DFT results

FeSi in P63/mmc (started as wurtzite) was studied in vdW-DF (remark: doubtful), where its energy relative to the P213 structure equals 573.0 meV/atom.